We ran DFT-r2SCAN on MgZr4(PO4)6 [Pc] and found that its electron DOS effective mass is 19 m_0, its effective density of states at the conduction band edge at 300 K is 2.1e+21 cm^-3, its energy difference between the first and second conduction bands is 0.00 eV, its hole effective mass mh* is 27 m_0, its hole DOS mass mdh is 18 m_0 and its NV (300 K) is 1.9e+21 cm^-3.